We ran rev-vdW-DF2 on the band of the bend of OH bonded to Si (mixed with the motion of the slab's own bonds; the 2nd highest in wavenumber of 3 such; one mode per cell) at the reacting site before the step Hf-O-H* + HfCl4 → Hf-O-HfCl3* + HCl (earlier: HfCl4 binds at O-H and loses Cl as HCl, then H2O replaces the grafted group's Cl with OH, releasing HCl (three times)) on low-cristobalite SiO2(101) (single-silanol coverage: 4.9 nm⁻²) (supercell cross-section 1.6 nm²) (remark: such values missed their lab check in r2SCAN+rVV10) and found that its harmonic wavenumber is 977 cm-1.
When the complex formed by C in an interstitial position and a N substitutional in Si (charge -1, C1 symmetry, local vibrational mode: the highest of 5) is calculated with PBEsol at r2SCAN's lattice, the vibrational wavenumber in the harmonic approximation using a cell with 64 sites and a single k point is 839 cm-1.